DFT results

HSE06 with spin–orbit coupling run on MgHgTe2 in Pmn21 finished: undoped Seebeck coefficient (a, 600 K) = -420 μV/K, undoped Seebeck coefficient (a, 900 K) = -287 μV/K, undoped Seebeck coefficient (b, 600 K) = -860 μV/K, undoped Seebeck coefficient (b, 900 K) = -558 μV/K, undoped Seebeck coefficient (c, 600 K) = -667 μV/K, undoped Seebeck coefficient (c, 900 K) = -421 μV/K
r²SCAN with spin–orbit coupling run on Ag2CuSbS4 in I-42m (remark: The undoped crystal's own electrons and holes change the coefficient by 10 μV/K or more up to 10¹⁹ per cm³ at 300 K, up to 10²⁰ at 600 K and up to 10²⁰ at 900 K, and the second set's often at heavier doping and lower temperature too. Those values, of which some even have their sign reversed, hang on the gap, and on giving electrons and holes the same relaxation time. r2SCAN usually makes a gap too narrow. HSE06 gives these bands a gap of 0.68 eV) finished: undoped Seebeck coefficient (a, 300 K) = -67 μV/K, undoped Seebeck coefficient (a, 600 K) = -70 μV/K, undoped Seebeck coefficient (a, 900 K) = -83 μV/K, undoped Seebeck coefficient (c, 300 K) = -22 μV/K, undoped Seebeck coefficient (c, 600 K) = -19 μV/K, undoped Seebeck coefficient (c, 900 K) = 12 μV/K
HSE06 with spin–orbit coupling run on Sn2 Te5 in C2/m, monoclinic finished: undoped Seebeck coefficient (third, 300 K) = -79 μV/K, undoped Seebeck coefficient (third, 600 K) = -46 μV/K, undoped Seebeck coefficient (third, 900 K) = -37 μV/K
r²SCAN with spin–orbit coupling run on ScTaS4 in P2/m (remark: The undoped crystal's own electrons and holes change the coefficient by 10 μV/K or more up to 10¹⁸ per cm³ at 300 K, up to 10¹⁹ at 600 K and up to 10²⁰ at 900 K, and the second set's often at heavier doping and lower temperature too. Those values, of which some even have their sign reversed, hang on the gap, and on giving electrons and holes the same relaxation time. r2SCAN usually makes a gap too narrow. HSE06 gives these bands a gap of 0.70 eV) finished: undoped Seebeck coefficient (third, 300 K) = 249 μV/K, undoped Seebeck coefficient (third, 600 K) = 349 μV/K, undoped Seebeck coefficient (third, 900 K) = 356 μV/K
r²SCAN with spin–orbit coupling run on MgPd2PtO6 in Cmmm (remark: The undoped crystal's own electrons and holes change the coefficient by 10 μV/K or more up to 10²⁰ per cm³ at 300 K, up to 10²⁰ at 600 K and up to 10²¹ at 900 K, and the second set's often at heavier doping and lower temperature too. Those values hang on the gap, and on giving electrons and holes the same relaxation time. r2SCAN usually makes a gap too narrow. HSE06 gives these bands a gap of 0.32 eV) finished: undoped Seebeck coefficient (c, 300 K) = 160 μV/K, undoped Seebeck coefficient (c, 600 K) = 150 μV/K, undoped Seebeck coefficient (c, 900 K) = 127 μV/K
r²SCAN with spin–orbit coupling run on Cu4 Se4 Ti1 in I-42m, tetragonal (remark: The undoped crystal's own electrons and holes change the coefficient by 10 μV/K or more up to 10¹⁸ per cm³ at 900 K, and the second set's often at heavier doping and lower temperature too. Those values hang on the gap, and on giving electrons and holes the same relaxation time. r2SCAN usually makes a gap too narrow. HSE06 gives these bands a gap of 2.05 eV) finished: undoped Seebeck coefficient (a, 900 K) = 120 μV/K, undoped Seebeck coefficient (c, 900 K) = -153 μV/K
r²SCAN with spin–orbit coupling run on Ag2 Cd1 S4 Si1 in I-42m, tetragonal finished: undoped Seebeck coefficient (900 K) = -575 μV/K
HSE06 with spin–orbit coupling run on Ga1 In1 O2 in R-3m, rhombohedral finished: undoped Seebeck coefficient (a, 300 K) = 157 μV/K, undoped Seebeck coefficient (a, 600 K) = 106 μV/K, undoped Seebeck coefficient (a, 900 K) = 77 μV/K, undoped Seebeck coefficient (c, 300 K) = -308 μV/K, undoped Seebeck coefficient (c, 600 K) = -293 μV/K, undoped Seebeck coefficient (c, 900 K) = -284 μV/K
r²SCAN with spin–orbit coupling run on MgP2 in P43212 finished: undoped Seebeck coefficient (a, 900 K) = -555 μV/K, undoped Seebeck coefficient (c, 900 K) = -256 μV/K
r²SCAN with spin–orbit coupling run on LiNbO3-type PbZnO3 in R3c, rhombohedral (remark: The undoped crystal's own electrons and holes change the coefficient by 10 μV/K or more up to 10¹⁹ per cm³ at 300 K, up to 10²⁰ at 600 K and up to 10²¹ at 900 K, and the second set's often at heavier doping and lower temperature too. Those values, of which some even have their sign reversed, hang on the gap, and on giving electrons and holes the same relaxation time. r2SCAN usually makes a gap too narrow. HSE06 gives these bands a gap of 1.19 eV) finished: undoped Seebeck coefficient (300 K) = -292 μV/K, undoped Seebeck coefficient (600 K) = -151 μV/K, undoped Seebeck coefficient (900 K) = -119 μV/K
r²SCAN with spin–orbit coupling run on Ba1 Ge2 Rh2 in I4/mmm, tetragonal (remark: The undoped crystal's own electrons and holes change the coefficient by 10 μV/K or more up to 10²¹ per cm³ at 300 K, up to 10²¹ at 600 K and up to 10²¹ at 900 K, and the second set's often at heavier doping and lower temperature too. Those values, of which some even have their sign reversed, hang on the overlap, and on giving electrons and holes the same relaxation time. HSE06 gives these bands no gap) finished: undoped Seebeck coefficient (300 K) = -1 μV/K, undoped Seebeck coefficient (600 K) = -3 μV/K, undoped Seebeck coefficient (900 K) = -5 μV/K
r²SCAN with spin–orbit coupling run on BiGaO2S in P4mm finished: undoped Seebeck coefficient (900 K) = -477 μV/K
r²SCAN with spin–orbit coupling run on Au1 Ba1 F1 Te1 in P4/nmm, tetragonal (remark: The undoped crystal's own electrons and holes change the coefficient by 10 μV/K or more up to 10¹⁸ per cm³ at 900 K, and the second set's often at heavier doping and lower temperature too. Those values hang on the gap, and on giving electrons and holes the same relaxation time. r2SCAN usually makes a gap too narrow. HSE06 gives these bands a gap of 1.33 eV) finished: undoped Seebeck coefficient (600 K) = -192 μV/K, undoped Seebeck coefficient (900 K) = -133 μV/K
r²SCAN with spin–orbit coupling run on F1 La1 Te1 in P6_3/mmc, hexagonal (remark: The undoped crystal's own electrons and holes change the coefficient by 10 μV/K or more up to 10¹⁸ per cm³ at 900 K, and the second set's often at heavier doping and lower temperature too. Those values hang on the gap, and on giving electrons and holes the same relaxation time. r2SCAN usually makes a gap too narrow. HSE06 gives these bands a gap of 1.36 eV) finished: undoped Seebeck coefficient (600 K) = -216 μV/K, undoped Seebeck coefficient (900 K) = -162 μV/K
HSE06 with spin–orbit coupling run on Ba1 In4 Ir1 in Pmma, orthorhombic finished: undoped Seebeck coefficient (300 K) = 5 μV/K, undoped Seebeck coefficient (600 K) = 10 μV/K, undoped Seebeck coefficient (900 K) = 13 μV/K
HSE06 with spin–orbit coupling run on SrZnSn in P63/mmc finished: undoped Seebeck coefficient (a, 300 K) = -14 μV/K, undoped Seebeck coefficient (a, 600 K) = -10 μV/K, undoped Seebeck coefficient (a, 900 K) = -2 μV/K, undoped Seebeck coefficient (c, 300 K) = -95 μV/K, undoped Seebeck coefficient (c, 600 K) = -110 μV/K, undoped Seebeck coefficient (c, 900 K) = -116 μV/K